Simulation summary

cubic In2O3, (Mo_{In} + O_{i}) complex, charge 0, spin 1/2, on the In site with 6 O at a mean 2.19 Å, about C1 symmetry, nucleus: In with 7 O at 2.14 to 2.30 Å, 3.52 Å from the atom with the most spin by PBEsol on HSE06 geometries (remark: the isotropic part lacks core polarization) -> indium-115 isotropic HFC constant 223 MHz, b(¹¹⁵In) (A∥ = a + 2b) 1.33 MHz